First-principles data

Task: estimate the HSE06 ΔSCF on r2SCAN geometries result for an O atom (neighbours Zn at 1.96 Å (which has 4 O), In at 2.08 Å (5 O), In at 2.09 Å (6 O); 3.01 Å from the defect) at an O vacancy (charge 0; the missing O was bonded to 1 In and 2 Ga; nearest metals Ga at 1.6 Å, Ga at 1.6 Å, In at 2.7 Å, Ga at 3.2 Å and Zn at 3.3 Å) in amorphous In-Ga-Zn oxide (In:Ga:Zn = 2:1:2) (remark: not checked against measurements; a learned potential made the glass).
Answer: O 1s binding energy relative to the average for oxygen in the defect-free film -0.50 eV

Task: estimate the ωB97X-D3(BJ) result for the gas-phase reaction Ru(C2H5)Cp(CO)2 + Si(O)(OSiH3)3 → Ru(C2H4)Cp(CO)2 + Si(OH)(OSiH3)3 (second reactant: a molecular model of a non-bridging oxygen, which is an Si-O radical; surface modeled: silica).
Answer: entropy of reaction at 298 K and 1 bar 3.2 J/(mol K) and zero-point energy correction to the reaction enthalpy -7.8 kJ mol⁻¹

Q: What does DFT-r2SCAN give for an O atom (of a hydroxyl; neighbours Ga at 2.01 Å (which has 5 O), Ga at 2.07 Å (5 O); H at 0.974 Å; 0.97 Å from the defect) at interstitial H (charge +1; as a hydroxyl; nearest metals Ga at 2.5 Å, Ga at 2.6 Å, Ga at 2.6 Å, Ga at 3.2 Å and Ga at 3.3 Å) in Ga2O3 (amorphous) (remark: not checked against measurements; a learned potential made the glass; without the cell's charged background, about 0.2 eV higher per unit of positive charge; with the core hole its sign may differ)?
A: The initial-state contribution to the O 1s binding energy shift from the average over O atoms in the defect-free film is 0.77 eV and the initial-state ΔBE(O 1s) vs. the same atom without the defect is 0.98 eV.

Q: What does r2SCAN+rVV10 give for wurtzite Al0.67Sc0.33N with 16.7% Ga on the cation sublattice ((0001) growth plane, -3% biaxial strain, disorder represented by a single quasi-random Al24Sc16Ga8N48 supercell)?
A: The average volume per cation is 22.72 Å³, the lattice constant ratio (c/a) is 1.644, the ū (cell-averaged internal parameter) is 0.3780 and the σin-plane, mean (+ tensile, − compressive) is -10.1 GPa.

Q: What does harmonic transition-state theory on RPBE//rev-vdW-DF2 give for the reaction CH2NH2* → CHNH2* + H* on Al/Ni-terminated NiAl(110)?
A: The log10 of the forward rate constant in s⁻¹ at 200 °C is 5.1, the log10 of the forward rate constant in s⁻¹ at 300 °C is 6.4, the log10 of the forward rate constant in s⁻¹ at 400 °C is 7.3 and the common logarithm of the rate constant of the back reaction in s⁻¹ per site, at 300 °C and unit coverages is 9.2.

Q: What does r2SCAN on r2SCAN+rVV10 geometries give for an O atom (bonded to C and Sn; accepting an H bond from O; one of 4 alike) of intact adsorbed Sn(OMe)4 on hydroxylated α-Al2O3(0001), with 15.3 bridging OH per nm² (coverage 0.73 per nm²)?
A: The ground-state Bader charge of O is -1.18 e, the Q_Bader of O (final state, incl. core-hole charge) is -0.70 e, the increase in the adsorbate's Bader electron population with the core hole (an overestimate of the charge transfer) is 0.13 and the initial-state O 1s CLS range over like atoms (max − min) is 0.13 eV.

Q: What does HSE06 on r2SCAN geometries give for an O atom (bonded to 3 In and 1 Zn at 2.01 to 2.38 Å) in amorphous oxide of In and Zn in the atomic ratio 1:1 (quenched, defect-free, sample ID 2) (remark: such values missed their lab check; a learned potential made the glass)?
A: The ¹⁷O quadrupolar coupling constant C_Q is -4.20 MHz.

Task: estimate the B3LYP-D4/C-PCM result for the aqueous cleavage of the Si-O bond of Si(CH3)3-OSi(OH)3 (a cluster model of a silylated oxide or low-k film) by water (direct mechanism in pure water, no adduct, 3 extra explicit H2O) (remark: this method missed its lab check).
Answer: Gibbs energy change at 25 °C on going from the structure at the foot of the ωB97M-V barrier to the one at its top 146.6 kJ mol⁻¹

Task: estimate the DFT-r2SCAN result for an O atom (bonded to 2 In and 1 Ga; 2.67 Å from the defect) at interstitial H (charge -1; as H on metal; nearest metals Zn at 1.7 Å, In at 1.9 Å, In at 2.8 Å, Zn at 3.0 Å and Zn at 3.2 Å) in amorphous indium gallium zinc oxide with an atomic ratio of In:Ga:Zn = 3:1:2 (remark: not checked against measurements; a learned potential made the glass; usually not the lowest form at this charge; includes a lasting rearrangement of the glass; without the cell's charged background, about 0.2 eV higher per unit of positive charge; with the core hole its sign may differ).
Answer: initial-state contribution to the O 1s binding energy shift from the average over O atoms in the defect-free film 0.34 eV and initial-state ΔBE(O 1s) vs. the same atom without the defect 0.00 eV

Q: What does r2SCAN+rVV10 give for a shorted capacitor of tetragonal (P4mm) PbTiO3 (001) between SrO-ended SrRuO3(001) electrodes (13 cation planes thick, ending in TiO2, cubic perovskite SrRuO3 strained to fit the film, abrupt single-domain model, polarity named as it started, planes counted from the interface that the polarization points away from) (remark: not checked against measurements; the film lost most of its polarization as it relaxed)?
A: The out-of-plane polar cation–anion displacement δz in cation plane 13 is 0.04 Å.

Q: What does DFT-r2SCAN give for (30-32)[1-210] STGB in hcp Zr (remark: not checked against measurements; r2SCAN puts another bulk phase lower; a lower structure may exist; may depend on the cell's size)?
A: The W_sep referenced to bulk-cut surfaces after relaxation is 2.94 J/m2.

Task: estimate the r2SCAN+rVV10//rev-vdW-DF2 result for the reaction SiCl2OH* → SiClOH* + Cl* on Si-terminated Mo3Si(110) (remark: not checked against measurements).
Answer: reaction energy relative to isolated adsorbed species, without coadsorbate interactions 0.12 eV

Task: estimate the r2SCAN-D4//ωB97X-D3(BJ) result for the reaction SiHBrI(g) → SiHBr(g) + I(g) (remark: not checked against measurements).
Answer: bond cleavage energy at 0 K 2.23 eV

Task: estimate the r2SCAN+rVV10 result for the reaction Zr* + 4 F* + 2 HCOOH(g) → Zr vacancy + ZrF2(HCOO)2(g) + 2 HF(g) at a top Zr atom (originally bonded to 6 F) on β-ZrF4(-111) (1.80 nm² cell) (remark: this method missed its lab check on which materials etch).
Answer: overall reaction energy per removed atom 3.13 eV

Task: estimate the rev-vdW-DF2 result for vanadium on W's site in free-standing monolayer WS2 (2H) under 2% biaxial compression (remark: such values missed their lab check).
Answer: ε(0/−) − Ev 0.52 eV, Ec − ε(0/−) 1.36 eV and Fermi-level position of the 0/-1 charge-state transition, with the vacuum level as zero -5.33 eV

Task: estimate the r2SCAN-D4//ωB97X-D3(BJ) result for the reaction RhOI2(g) + e⁻ → RhI2⁻(g) + O(g) (remark: not checked against measurements).
Answer: thermodynamic threshold (T = 0 K) 0.85 eV

Task: estimate the a mean-field microkinetic model on r2SCAN+rVV10//rev-vdW-DF2 (worse than guessing on published processes) result for thermal ALD of Mo on Mo(321) using MoCl4 and H2 (doses: 10 Pa for 2 s then 100 Pa for 10 s, with 5 s purges) (remark: this model missed its lab check; depends on steps whose barriers are unknown; every site acts as a step edge in the model; no growth of Mo; that may be false, as this functional puts deposition too far uphill).
Answer: net Mo gain per ALD cycle at a substrate temperature of 100 °C 0.00 atoms/nm², net Mo gain per ALD cycle at a substrate temperature of 200 °C 0.00 atoms/nm² and net Mo gain per ALD cycle at a substrate temperature of 400 °C 0.00 atoms/nm²

Q: What does transition-state theory on optB88-vdW//r2SCAN+rVV10 give for the reaction [C2H3O2]* + Ru(PhEt)(Et-chd) → [C2H3O2]Ru(PhEt)* + Et-chd (Ru(PhEt)(Et-chd) = (1-ethyl-1,4-cyclohexadiene)(ethylbenzene)ruthenium) at a full inhibitor layer of acetic acid (bound by AcOH → C2H3O2* + ½ H2; 7.6 per nm²), less one molecule per cell, on bare Ru(0001) (1.57 nm² cell, gas at 10 Pa) (remark: not checked against measurements; from a constrained structure, not a true saddle; with estimated vibrations)?
A: The Arrhenius activation energy of the surface reaction starting from the adsorbed state at 250 °C is 2.35 eV, the log10 of the forward rate constant from the adsorbed state (s⁻¹) at 250 °C is -7.6 and the log10 of the probability of reaction per gas-surface collision at 250 °C is -22.8.

Q: What does DFT-r2SCAN give for an O atom (bonded to 1 In, 1 Ga and 1 Zn; 3.49 Å from the defect) at an O vacancy holding one H (charge -1; as H on metal; the missing O was bonded to 2 In, 1 Ga and 1 Zn; nearest metals In at 1.9 Å, Ga at 1.9 Å, Zn at 2.0 Å, In at 2.7 Å and Ga at 3.6 Å) in non-crystalline InGaZnO4 formed by cooling at 270 kelvin per picosecond (remark: such values missed their lab check; a learned potential made the glass; it may ionize in a larger cell; metals trap two of the electrons, and in HSE06 such forms are almost never as stable as charge +1)?
A: The ¹⁷O quadrupolar coupling constant C_Q is 5.57 MHz and the EFG asymmetry parameter η is 0.20.

Task: estimate the r2SCAN-D4//ωB97X-D3(BJ) result for the gas-phase dissociative ionization e⁻ + Hf(NEt2) → Hf⁺ + NEt2 + 2 e⁻ (remark: not checked against measurements; an atom's spin-orbit lowering may be too small).
Answer: thermodynamic threshold (T = 0 K) 10.35 eV

Q: What does ωB97M-V/C-PCM//B3LYP-D4 give for aq. H2O2 oxidation of Ge(OH)3-SnH3 (Ge-Sn bond, GeSn cluster model) (3 additional explicit water molecules, 1 M etchant, stepwise oxidation) (remark: this method missed its lab check; the change with temperature is unreliable; probably too high, as this functional overestimates saddles with a long O-O bond)?
A: The log10 of the per-bond transition state theory rate in s⁻¹ at 80 °C in 1 M etchant is -5.9.

Task: estimate the ωB97M-V/SMD//B3LYP-D4 result for the second transition state in the aqueous cleavage of the Ge-Ge bond of Ge(GeH3)F2-GeH3 (a cluster model of germanium) by water (3 further explicit waters, in pure water, direct path with no adduct; at this point: H transfer).
Answer: net atomic charge of the germanium centre from intrinsic atomic orbitals 1.44 e and q_IAO(leaving Ge) -0.19 e

Q: What does HSE06-D3(BJ)//r2SCAN+rVV10 give for the reaction Si-H* + MoO2Cl2 → Si-MoO2Cl* + HCl (ligand exchange on a hydrogen-ended surface) on Si(110), with one H on each top Si atom (1.25 nm² cell) (remark: not checked against measurements)?
A: The E_ads before reaction (negative = bound) is -0.49 eV, the reaction energy from separated reactants to separated products is 0.48 eV, the reaction energy excluding product desorption (separated reactants to adsorbed products) is 0.28 eV and the desorption energy of the volatile product is 0.19 eV.

Q: What does r2SCAN ΔSCF give for an O atom (of a hydroxyl; neighbours Ga at 1.92 Å (which has 5 O), In at 2.29 Å (6 O), In at 2.43 Å (5 O); H at 1.004 Å; 1.0 Å from the defect) at interstitial H (charge -1; as a hydroxyl; nearest metals Ga at 2.4 Å, Zn at 2.6 Å, Zn at 2.6 Å, In at 2.8 Å and Ga at 2.9 Å) in amorphous indium gallium zinc oxide with an atomic ratio of In:Ga:Zn = 2:2:1 (remark: a learned potential made the glass; it may ionize in a larger cell; metals trap two of the electrons, and in HSE06 such forms are almost never as stable as charge +1; without the cell's charged background, about 0.2 eV higher per unit of positive charge)?
A: The O 1s binding energy relative to the average for oxygen in the defect-free film is 1.29 eV.

Task: estimate the transition-state theory on r2SCAN+rVV10 (no better than guessing on published processes) result for the initial uptake of tricarbonyl(trimethylenemethane)ruthenium after the inhibitor 1,3-dimethylimidazol-2-ylidene (100 Pa; a full layer wherever it stays) on bare Ru(0001) versus amorphous SiO2 with 4.1 OH per nm² (precursor at 10 Pa) (remark: this method missed its lab check on sticking probabilities; first steps on ideal surfaces, not a film's selectivity; one patch of a glass that a learned potential made; the limits are for a further step that takes 1 s or no time; the reference surface relaxed to a lower form; the slab has a lower form; this approach missed its lab check on selectivity; uptake on Ru(0001) may be too low; uptake on SiO2 may be too high).
Answer: minimum log10 ratio of the uptake rate on Ru(0001) to that on SiO2 at 150 °C -35.1, minimum log10 ratio of the uptake rate on Ru(0001) to that on SiO2 at 250 °C -28.3, minimum log10 ratio of the uptake rate on Ru(0001) to that on SiO2 at 350 °C -26.8, orders of magnitude by which uptake on Ru(0001) is faster than on SiO2 at 150 °C, upper limit -33.9, orders of magnitude by which uptake on Ru(0001) is faster than on SiO2 at 250 °C, upper limit -24.9 and orders of magnitude by which uptake on Ru(0001) is faster than on SiO2 at 350 °C, upper limit -23.5

Q: What does PBEsol + defect scattering theory give for off-center substitutional C at the Au site in AlAu (P2_1/m, monoclinic) (Au 2e site, nearest neighbor Al at 2.61 Å, β = 92°) (remark: not checked against measurements; a host atom left its site as it relaxed; may depend on the cell's size)?
A: The Δρ0,avg/c in the dilute limit is 28.0 μΩ cm per at.%.

Q: What does DFT-PBEsol give for TiO2 in its anatase form ((101) film coherently strained by +0.5% in plane, C2/m, crystal frame of undistorted anatase) (remark: the same calculation in PBEsol on the r2SCAN+rVV10 structure missed its lab check)?
A: The optical relative permittivity parallel to a is 6.91, the ion-clamped dielectric constant along b is 6.81 and the ε∞ along c is 6.29.

Q: What does PBE0-D3(BJ) give for the gas-phase reaction Ge(OEt)2 → Ge(OEt) + OEt (remark: not checked against measurements)?
A: The bond-breaking enthalpy at 298 K is 366.7 kJ mol⁻¹ and the reaction entropy at 298 K and 1 bar is 192 J/(mol K).

Q: What does HSE06 (relaxed in HSE06) give for oxygen vacancy in amorphous In–Ga–Zn–O (In:Ga:Zn = 1:4:1) (EF at CBM, ½O2 as reference state, 174-atom structure no. 1) (remark: a learned potential made the glass; not checked against measurements; corrected for the glass's own relaxation; a lower path may be missing)?
A: The formation plus migration energy for long-range diffusion, from the lowest-energy site, charge state +2 is 4.42 eV.

Q: What does RPBE//rev-vdW-DF2 give for SiH2OC(CF3)(CHC(CF3)(O)) adsorbed on Ir(211) (remark: the same calculation in rev-vdW-DF2 missed its lab check; a pose with a barely broken bond is lower; some starts fell apart, so it may be short-lived)?
A: The formation energy referenced to gas-phase H2O, CH4, SiH4, HF and H2 is 9.66 eV.

Q: What does DFT-r2SCAN give for (111) cleavage with Ge replacing Cu atoms at the fracture plane in copper (Fm-3m, cubic) (Ge areal density 4.52 nm⁻², i.e. 1 per 4 in-plane primitive cells, uncharged cell, interlayer spacing 2.06 Å at the cut) (remark: not checked against measurements)?
A: The energy per unit cross-sectional area to cleave into two relaxed surfaces is 2.51 J/m2.

Q: What does ωB97M-V//ωB97X-D3(BJ) give for gaseous RhCp(CO)(N2) (name: carbonyl(cyclopentadienyl)(dinitrogen)rhodium)?
A: The contribution of rhodium 4d atomic orbitals to the molecular orbital holding the excess electron in the dissociated anion is 62 %, the contribution of carbon 2p atomic orbitals to the molecular orbital holding the excess electron in the dissociated anion is 32 %, the contribution of oxygen 2p atomic orbitals to the molecular orbital holding the excess electron in the dissociated anion is 4 % and the root-mean-square radius of the orbital occupied by the excess electron in the dissociated anion is 1.8 Å.